Simulation summary

When hexagonal ordered W0.125Mo0.875N in P-6m2 is calculated with SevenNet-l3i5 (machine-learned potential), the bulk modulus is 377 GPa.